According to CAM-B3LYP, MgVO3 (Cmcm) has a total magnetic moment per atom of 0.20 μB/atom.